Computed values

Ti2InC [P63/mmc] (at 9 GPa) was studied in PBEsol, where its dilatation ΔV/V equals -5.512 %.

chalcopyrite copper gallium diselenide (at p = 4 GPa) was studied in PBEsol, where its dilatation ΔV/V equals -4.804 %.

SrCd4S5 [R-3m] (at 6 GPa) was studied in PBEsol, where its dilatation ΔV/V equals -6.491 %.

LuTaO4 [P-4m2] (at 1.5 GPa) was studied in PBEsol, where its dilatation ΔV/V equals -0.740 %.